cleavage of the Si–O bond by H3PO4 in water for the Si(OH)2F-OSiH3 cluster model of SiO2, microsolvated by 3 extra waters, 1 mol/L etchant, associative route
functional: DLPNO-CCSD(T)/CBS//B3LYP-D4 plus ωB97M-V/SMD solvation
remark: this method missed its lab check
ΔG of the adduct intermediate with respect to the separate reactants at 25 °C: 38.4 kJ/mol

Ga–P bond oxidation in Ga(OH)2(H2O)-PH2 (GaP cluster model) by aqueous Br2, multistep oxidation in 1 M etchant with 3 extra explicit solvent waters
functional: LC-ωPBE-D3(BJ)/SMD//B3LYP-D4
remark: this method missed its lab check; includes the metal's uptake of water; the metal may hold too few waters
Gibbs energy of the intermediate relative to the separated reactants (with the bond whole and no new group other than water on the metal after the oxidant has split, 25 °C): -163.4 kJ/mol

aqueous cleavage of the Si-H bond of Si(OSiH3)3-H (a cluster model of silicon's native oxide) by water (helped by ethylenediamine), microsolvated by 3 extra waters, 1 mol/L etchant, associative route
functional: ωB97M-V/SMD//B3LYP-D4
remark: this method missed its lab check
ΔG of the adduct intermediate with respect to the separate reactants at 25 °C: 23.8 kJ/mol